Calculated properties

transition-state theory on rev-vdW-DF2 on r2SCAN+rVV10 geometries predicts that one Ar atom in amorphous-phase Hf2Si2O5N2 (remark: not checked against measurements; a learned potential made the glass; uncertain by an order of magnitude or more; a real film may be far more permeable; in some cells what the saddle joins is unconfirmed, or the top is approximate, as no saddle converged) has a log10 of the permeability in mol/(m s Pa) (dilute gas, 25 °C, median over 5 cells) of -71.8, a log10 of the permeability in mol/(m s Pa) (dilute gas, 200 °C, median over 5 cells) of -50.6, a log10 of the permeability in mol/(m s Pa) (dilute gas, 400 °C, median over 5 cells) of -39.9 and a log10 of the permeability in mol/(m s Pa) (dilute gas, 900 °C, median over 5 cells) of -29.0.

DD-PBE0 on HSE06 geometries gives the Ca_{Al}-Zr_{Al} associate in sapphire (Al2O3) (charge +2, spin 1, about C1 symmetry, nucleus: Al with 6 O at 1.80 to 2.19 Å, 2.19 Å from the atom with the most spin) (remark: the isotropic part lacks core polarization) an isotropic ²⁷Al hyperfine coupling a of -12.7 MHz and an axial ²⁷Al hyperfine coupling b (A∥ = a + 2b) of 0.33 MHz.

hybrid DFT (HSE06) gives the Sc_{Al}-Si_{Al} associate in w-AlN (most stable configuration of each charge state) (remark: not checked against measurements) a transition level above the valence band top at a hydrostatic volume change of -1.5% (0/-1) of 5.331 eV, a transition level above the valence band top at a hydrostatic volume change of +1.5% (0/-1) of 5.213 eV, a transition level above the valence band top at -2% biaxial strain in the (001) plane (0/-1) of 5.458 eV, a transition level above the valence band top at +2% biaxial strain in the (001) plane (0/-1) of 4.969 eV, a transition level above the valence band top at -1% strain under uniaxial stress along [100] in the most favourable orientation (0/-1) of 5.310 eV and a transition level above the valence band top at +1% strain under uniaxial stress along [100] in the most favourable orientation (0/-1) of 5.211 eV.

r2SCAN+rVV10//rev-vdW-DF2 gives CH3CO* on Ir(100) (remark: the same calculation in rev-vdW-DF2 missed its lab check) a formation energy (against CH4(g), H2O(g) and H2(g)) of 1.07 eV.

hybrid DFT (HSE06) predicts that an O vacancy with added H near the interface of monoclinic HfO2(001) on amorphous SiO2 (interface 1, 2.5 Å deep in the monoclinic HfO2) (remark: one site in one model) has a net spin moment (charge state -1) of 0.00 μB, a length of the H atom's shortest bond, to Hf (charge state -1) of 1.958 Å and an intrinsic atomic orbital (IAO) charge of the H atom (charge state -1) of -0.22 e.

optB88-vdW//rev-vdW-DF2 predicts that the bond-breaking step that turns adsorbed SiF2 into adsorbed SiF plus fluorine adatom on Co/Si-terminated CoSi2(110) (remark: not checked against measurements) has a reaction energy (each species adsorbed separately) of -0.02 eV.

r2SCAN + harmonic transition-state theory gives an extra Ar atom in amorphous WSi2 (mean over cells, no tunneling) (remark: not checked against measurements; a site's energy may be too low, if the glass itself settled; a cell of the glass isn't fully settled; the settled glass's own saddles weren't calculated, which makes the barrier unsure; a most stable site has a host atom moved to another place, and a lower one may have been missed; the chain of hops may not join up in DFT; mostly host atoms move at a saddle, so the prefactor is poor; for H in metallic glasses such barriers are mostly above the measured ones; a learned potential made the glass; may be off by several orders of magnitude) a log10 of the diffusivity in m²/s (25 °C) of -87.8, a log10 of the diffusivity in m²/s (100 °C) of -71.5 and a log10 of the diffusivity in m²/s (400 °C) of -42.7.

transition-state theory on HSE06-D3(BJ)//r2SCAN+rVV10 gives the reaction O-SiMe(OMe)2* + O3 → O-Si(OMe)2(OOOMe)* (oxidant's insertion; following O-H* + SiMe(OMe)3 → O-SiMe(OMe)2* + MeOH; the grafted Si is bonded to one O of the surface) on α-cristobalite SiO2(101) with single silanols (one OH per surface Si) at 4.9 per nm² (periodic surface cell, 1.63 nm²) (remark: not checked against measurements; a spin crossing wasn't calculated; one determinant describes ozone poorly; other bonds change too) a log10 of the rate of crossing the barrier in s⁻¹ (from the gas at 1 Torr, per free site, 100 °C) of -14.0, a log10 of the rate of crossing the barrier in s⁻¹ (from the gas at 1 Torr, per free site, 200 °C) of -10.8, a log10 of the rate of crossing the barrier in s⁻¹ (from the gas at 1 Torr, per free site, 300 °C) of -8.6, a log10 of the rate of crossing the barrier in s⁻¹ (from the gas at 1 Torr, per free site, 400 °C) of -7.0, a log10 of the rate constant of crossing the barrier in s⁻¹ (from the adsorbed state, 100 °C) of -6.1 and a log10 of the rate constant of crossing the barrier in s⁻¹ (from the adsorbed state, 200 °C) of -2.4.

r2SCAN + T-matrix and Boltzmann transport predicts that B on P's site in zinc-blende InP [F-43m] (neutral, 2 unpaired electrons, 1e20 defects/cm³) (remark: this method missed its lab check; leaves out scattering by the defect's spin or reorientation; rough, as its electronic state depends on the k-points; sensitive to a small gap between the defect's levels) has a lattice thermal conductivity at 200 K of 21.3 W/(m K), a lattice thermal conductivity at 400 K of 14.0 W/(m K) and a lattice thermal conductivity at 600 K of 10.5 W/(m K).

rev-vdW-DF2 gives the reaction Hf(N(CH3)2)3Cp(g) + SiHCl3(g) → HfSi(s) + 7/2 C2H4(g) + 3 HCN(g) + CH4(g) + 3 HCl(g) (remark: this method missed its lab check, putting depositions too far uphill) an electronic reaction energy of 9.37 eV, a reaction free energy with each gas at 1 bar (200 °C) of 2.53 eV, a reaction free energy with each gas at 1 bar (300 °C) of 1.26 eV and a reaction free energy with each gas at 1 bar (400 °C) of 0.00 eV.

DFT (r2SCAN) gives an In atom (neighbours O at 2.15, 2.15, 2.18, 2.20, 2.26 and 2.41 Å; nearest metal Ga at 2.98 Å; 4.31 Å from the defect) at an O vacancy holding one H (charge 0; as H on metal; the missing O was bonded to 4 Ga; nearest metals Ga at 1.9 Å, Ga at 2.1 Å, Ga at 2.5 Å, Ga at 2.5 Å and Ga at 2.6 Å) in amorphous In-Ga oxide (In:Ga = 1:5) (remark: a learned potential made the glass; it may ionize in a larger cell; this form is never the stable one in HSE06) a net s spin on the atom (in its PAW sphere) of 0.006 electrons, a net p spin on the atom (in its PAW sphere) of 0.002 electrons and a net d spin on the atom (in its PAW sphere) of 0.001 electrons.

harmonic transition-state theory on rev-vdW-DF2 gives the reaction Ni(tmeda)(CH3)Cl* → Ni(tmeda)Cl* + CH3* on Ni(111) (tmeda: tetramethylethylenediamine) (remark: this method missed its lab check on barriers; the barrier may be far too high, as the path may not begin at the reactant's lowest pose; the saddle is mainly another motion than the bond's breaking; further bonds break past the saddle) a log10 of the forward rate constant in s⁻¹ (200 °C) of 5.2, a log10 of the forward rate constant in s⁻¹ (300 °C) of 6.5, a log10 of the forward rate constant in s⁻¹ (400 °C) of 7.4 and a log10 of the backward rate constant in s⁻¹ (300 °C, per site at unit coverages) of -2.0.

CCSD(T)//ωB97X-D3(BJ) gives the gas-phase dissociative electron attachment e⁻ + NbEtCl4 → NbEtCl3 + Cl⁻ (remark: not checked against measurements; some of this molecule's thresholds have a large triples correction) a thermochemical threshold energy at 0 K of -0.32 eV.

DFT (r2SCAN) gives calcium- and niobium-codoped wurtzite GaN, with 25% and 12.5% of cation sites occupied, respectively (relaxed lattice parameters and positions (zero stress), one Ga30Ca12Nb6N48 SQS, no configurational averaging) (remark: the same calculation in r2SCAN+rVV10 missed its lab check) an optical permittivity perpendicular to c of 6.03 and an optical permittivity along c of 5.98.

LAK on r2SCAN geometries gives an In atom (bonded to 5 O; 3.93 Å from the defect) at an O vacancy with one H 3.2 Å away (charge -1; as H on metal; the missing O was bonded to 3 In and 1 Ga; the metals nearest to the vacant site are Zn at 1.4 Å, In at 1.8 Å, In at 2.3 Å, Ga at 3.0 Å and Ga at 3.5 Å) in amorphous InGaZnO4 of low density (5.53 g/cm³) (remark: such values missed their lab check, which had only other elements; a learned potential made the glass; metals trap two of the electrons, and in HSE06 such forms are almost never as stable as charge +1; includes a lasting rearrangement of the glass) a quadrupole coupling C_Q of ¹¹⁵In of 139 MHz.

LAK on r2SCAN geometries gives Sn-substituted GaSb (F-43m, Ga-site dopant fraction 6.25%, dopant concentration 1.1×10²¹ cm⁻³) (periodic dopant array, charge state q = 0, cell fixed to the undoped r2SCAN+rVV10 lattice, no SOC) (remark: not checked against measurements) a Fermi level above the conduction band edge (undoped host with as many electrons in rigid bands) of 0.571 eV and a density of states at the Fermi level (undoped host with as many electrons in rigid bands) of 6.7e+21 per eV per cm³.

DFT-LDA gives CaTiO3 perovskite, Ca site shared with 1 La and 1 K per 8 formula units (lowest arrangement found, stress-free, space group R3, pseudocubic axes a ≤ b ≤ c) (remark: not checked against measurements; the perovskite cell's tilts and polarity may come from its cation order; the cell is polar, so this may be a frozen ferroelectric's response; includes local shifts around the defects) an ionic polarization from formal charges of 25.3 μC/cm².

hybrid DFT (HSE06) gives N_O with added H near the a-SiO2/a-InGaZnO4 interface (at a depth of 1.3 Å in amorphous SiO2 from interface 1) (remark: one site in one model; not checked against measurements) a binding energy (positive if bound) relative to interstitial H 4.1 Å into the amorphous SiO2 (Fermi level at mid-gap of amorphous InGaZnO4) of 1.72 eV and a binding energy (positive if bound) relative to interstitial H 4.1 Å into the amorphous SiO2 (Fermi level at the CBM of amorphous InGaZnO4) of 2.32 eV.

DFT (r2SCAN) gives an O atom (bonded to 1 In and 2 Ga; 2.96 Å from the defect) at an O vacancy holding one H (charge +1; as H on metal; the missing O was bonded to 1 In and 2 Ga; nearest metals Ga at 1.9 Å, In at 2.2 Å, Ga at 2.4 Å, Ga at 2.9 Å and Ga at 3.5 Å) in amorphous indium gallium oxide with an atomic In:Ga ratio of 1:1 (remark: not checked against measurements; a learned potential made the glass; without the cell's charged background, about 0.2 eV higher per unit of positive charge; with the core hole its sign may differ) an initial-state O 1s binding-energy shift (relative to its element's mean in the defect-free film) of 0.34 eV and an initial-state O 1s binding-energy shift (relative to the same atom without the defect) of 0.11 eV.

RPBE on r2SCAN geometries gives vacancy-assisted Ag migration in Pd2Si [P-62m, hexagonal] (substituting for Pd, as a complex with a vacant Pd site) (remark: not checked against measurements; activation energies built on it missed their lab check) a migration barrier (in all three dimensions) of 1.10 eV and a top of the highest hop in which the guest moves (above the lowest guest-vacancy pair) of 0.28 eV.

optB88-vdW//rev-vdW-DF2 predicts that the reaction W(C6H6)2* + O* → W(C6H6)* + cyclo[CH(O)CHCHCHCHCH]* on W(110) (remark: this method puts whole depositions too far uphill; an adsorbate's ring lies on the surface, and has nearly left its metal) has a reaction energy (each species adsorbed separately) of -2.31 eV.

DFT (r2SCAN) predicts that diffusion of the O vacancy along the (-101) twin boundary in monoclinic HfO2 (charge 0) (remark: this method missed its lab check; not relaxed in its magnetic state) has a segregation energy from the same defect in bulk HfO2 (negative if bound) of -0.17 eV.

optB88-vdW//rev-vdW-DF2 predicts that the reaction CH3CH2OH* → CH3CH2O* + H* on Ru(0001) precovered with 0.6 cymene per nm² (1.59 nm² cell, cymene: p-cymene) (remark: the same calculation in rev-vdW-DF2 missed its lab check on clean surfaces' barriers) has an activation barrier from the adsorbed reactant of 0.56 eV and a reverse activation barrier from the separately adsorbed products of 1.21 eV.

transition-state theory on ωB97M-V//r2SCAN+rVV10 predicts that the reaction O-H* + AlMe3 → O-AlMe2* + CH4 (first ligand exchange) on Si0.5Ge0.5 (100) with each dimer carrying OH on its Si atom and H on its Ge atom, alternating from one side of the row to the other (periodic surface cell, 1.22 nm²) (remark: r2SCAN+rVV10 missed its lab check on barriers; one random arrangement of the alloy) has a log10 of the rate of crossing the barrier in s⁻¹ (from the gas at 1 Torr, per free site, 400 °C) of 4.2, a log10 of the rate constant of crossing the barrier in s⁻¹ (from the adsorbed state, 100 °C) of 4.5, a log10 of the rate constant of crossing the barrier in s⁻¹ (from the adsorbed state, 200 °C) of 6.3, a log10 of the rate constant of crossing the barrier in s⁻¹ (from the adsorbed state, 300 °C) of 7.6 and a log10 of the rate constant of crossing the barrier in s⁻¹ (from the adsorbed state, 400 °C) of 8.4.